DFT results

1. kesterite Cu₂ZnGeSe₄, CB electrons: HSE06 + SOC Seebeck coefficient (1e+18 cm⁻³ doping, 600 K) -370 uV/K, Seebeck coefficient (1e+19 cm⁻³ doping, 600 K) -209 uV/K, Seebeck coefficient (1e+20 cm⁻³ doping, 600 K) -119 uV/K
2. Mg₂CdTeSe₂ [Cmc2₁], p-type carriers: r²SCAN + SOC Seebeck coefficient (1e+18 cm⁻³ doping, 600 K) 679 uV/K, Seebeck coefficient (1e+19 cm⁻³ doping, 600 K) 481 uV/K, Seebeck coefficient (1e+20 cm⁻³ doping, 600 K) 288 uV/K, Seebeck coefficient (1e+21 cm⁻³ doping, 600 K) 118 uV/K
3. Cs₂NaAsO₄ [P2₁/m], p-type carriers: HSE06 + SOC (remark: The holes are so heavy that they may hop rather than move in bands, which the calculation assumes) Seebeck coefficient (1e+18 cm⁻³ doping, 600 K) 848 uV/K, Seebeck coefficient (1e+19 cm⁻³ doping, 600 K) 650 uV/K, Seebeck coefficient (1e+20 cm⁻³ doping, 600 K) 452 uV/K, Seebeck coefficient (1e+21 cm⁻³ doping, 600 K) 257 uV/K
4. Li₂GeO₃ [Cmc2₁], p-type carriers: r²SCAN + SOC Seebeck coefficient (1e+18 cm⁻³ doping, 600 K) 851 uV/K, Seebeck coefficient (1e+19 cm⁻³ doping, 600 K) 653 uV/K, Seebeck coefficient (1e+20 cm⁻³ doping, 600 K) 455 uV/K, Seebeck coefficient (1e+21 cm⁻³ doping, 600 K) 259 uV/K